DFT results

compound, space group, system, functional, remark, result
antifluorite magnesium germanide, Fm-3m, "light: 638, lifetime: 1, gap: G0W0, bands: semilocal", AMSET (on r²SCAN's bands), -, electron mobility in the cell 320.7 cm2/V·s; hole mobility μp in the solar cell 132.9 cm2/V·s
PtGeSe, Pca2_1, -, AMSET (on r²SCAN's bands), -, electron mobility in the cell 869.9 cm2/V·s; hole mobility μp in the solar cell 349.2 cm2/V·s
CdAlSbS, Pca2_1, "light: sun, lifetime: 1, gap: G0W0, bands: semilocal", AMSET (on r²SCAN's bands), -, electron mobility in the cell 487.3 cm2/V·s; hole mobility μp in the solar cell 62.3 cm2/V·s
KSi3As3, Pbam, "light: 520, lifetime: 1, gap: HSE06, bands: semilocal, electron mobility: 5100, hole mobility: 4300", a device simulation on DFT inputs, with an input set by hand, electron mobility in the cell 5100.0 cm2/V·s; hole mobility μp in the solar cell 4300.0 cm2/V·s
Rb2SiS3, C2/m, -, AMSET (on r²SCAN's bands), -, electron mobility in the cell 4.7 cm2/V·s; hole mobility μp in the solar cell 0.6 cm2/V·s
Ga4GeS4, Pa-3, -, AMSET (on r²SCAN's bands), -, electron mobility in the cell 543.2 cm2/V·s; hole mobility μp in the solar cell 47.2 cm2/V·s
Cu2SiTe3, Cc, -, AMSET (on r²SCAN's bands), -, electron mobility in the cell 600.8 cm2/V·s; hole mobility μp in the solar cell 1088.2 cm2/V·s
ordered ZnSe0.8S0.2, R3m, -, AMSET (on r²SCAN's bands), -, electron mobility in the cell 411.0 cm2/V·s; hole mobility μp in the solar cell 51.3 cm2/V·s
BaMgPF, P4/nmm, -, AMSET (on r²SCAN's bands), -, electron mobility in the cell 24.2 cm2/V·s; hole mobility μp in the solar cell 6.2 cm2/V·s
BaLu2O4, Pnma, -, AMSET (on r²SCAN's bands), -, electron mobility in the cell 53.1 cm2/V·s; hole mobility μp in the solar cell 4.7 cm2/V·s
Ba2OBr2, Ibam, -, AMSET (on r²SCAN's bands), -, electron mobility in the cell 9.4 cm2/V·s; hole mobility μp in the solar cell 0.6 cm2/V·s
Al2GeTe, I-42d, -, AMSET (on r²SCAN's bands), -, electron mobility in the cell 242.8 cm2/V·s; hole mobility μp in the solar cell 202.6 cm2/V·s
BaCu2Te2, Pnma, -, AMSET (on r²SCAN's bands), -, electron mobility in the cell 46.2 cm2/V·s; hole mobility μp in the solar cell 63.7 cm2/V·s
Cu2InGaS4, I-42m, -, AMSET (on r²SCAN's bands), -, electron mobility in the cell 605.7 cm2/V·s; hole mobility μp in the solar cell 46.2 cm2/V·s
ScGeSe3, R-3, "light: lamp, lifetime: 1, gap: HSE06, bands: semilocal, electron mobility: 0.12", a device simulation on DFT inputs, with an input set by hand, electron mobility in the cell 0.1 cm2/V·s
half-Heusler TiPdSn, -, -, AMSET (on r²SCAN's bands), -, electron mobility in the cell 109.2 cm2/V·s; hole mobility μp in the solar cell 53.6 cm2/V·s
Sr5Bi2Te2Se6, P-3m1, "light: sun, lifetime: 1, gap: G0W0, bands: semilocal", AMSET (on r²SCAN's bands), -, electron mobility in the cell 141.5 cm2/V·s; hole mobility μp in the solar cell 31.6 cm2/V·s
LaGaSe2, R-3m, "light: 405, lifetime: 1, gap: HSE06, bands: semilocal", AMSET (on r²SCAN's bands), -, electron mobility in the cell 12.0 cm2/V·s; hole mobility μp in the solar cell 48.9 cm2/V·s
In3AlSb4, P-43m, -, AMSET (on r²SCAN's bands), -, electron mobility in the cell 11601 cm2/V·s; hole mobility μp in the solar cell 282.1 cm2/V·s